Within HISS, Sn substituting for As in La6As2P3Se (space group P-1) (1 in 6) is found to have an electronic density of states near the Fermi level (within about 0.4 eV) of 0.152 states/eV per atom.

A neutral vacancy on the Nb sublattice (site 2 of 2) in Nb2WMoSe8 (space group P3m1) (36-atom host supercell) was studied in rVV10, where its electronic density of states near the Fermi level (within about 0.4 eV) equals 0.410 states/eV per atom.

Substitutional B on the N site in V4In2CN (space group P-3m1) (1-in-4 replacement) was studied in DFT-PBEsol, where its electronic density of states near the Fermi level (within about 0.4 eV) equals 0.719 states/eV per atom.

Within DFT-r2SCAN, Ti4Ag2Al9Fe (space group Cmmm) (intermediate pair configuration) is found to have an electronic density of states near the Fermi level (within about 0.4 eV) of 0.447 states/eV per atom, an electron spin polarization in an energy window around EF of -3.72 %, a cell spin magnetic moment of 3.664 μ_B and a maximum site-projected spin moment of 2.660 μ_B.

Zr2GaB (space group R-3m) was studied in DFT-r2SCAN, where its electronic density of states near the Fermi level (within about 0.4 eV) equals 0.494 states/eV per atom.

VPd2Ag (space group P4/mmm) was studied in r²SCAN+SOC, where its electronic density of states near the Fermi level (within about 0.4 eV) equals 0.825 states/eV per atom.

Ir4SeO7 (space group R-3) (near configuration) was studied in DFT-PBEsol, where its electronic density of states near the Fermi level (within about 0.4 eV) equals 0.572 states/eV per atom and its pair association energy (negative favors association) equals -1.467 eV.

Within TM, Au3SnSb2 (space group Fmmm) is found to have an electronic density of states near the Fermi level (within about 0.4 eV) of 0.425 states/eV per atom.

Within DFT-r2SCAN, PdCuSn (space group I4/mmm) is found to have an electronic density of states near the Fermi level (within about 0.4 eV) of 0.353 states/eV per atom.

Sn3Si4C3 (space group P1) was studied in mBEEF, where its electronic density of states near the Fermi level (within about 0.4 eV) equals 0.185 states/eV per atom.

Substitutional Rh on the Ir site (next to 8 Ir and 4 Ni) in Ir3Ni4 (space group I4/mmm) (1-in-15 replacement) was studied in DFT-r2SCAN, where its electronic density of states near the Fermi level (within about 0.4 eV) equals 1.436 states/eV per atom.

Within DFT-PBEsol, Zn substituting for Cu in SrCu2O3 (space group Cmmm) (1 in 12) is found to have an electronic density of states near the Fermi level (within about 0.4 eV) of 0.292 states/eV per atom.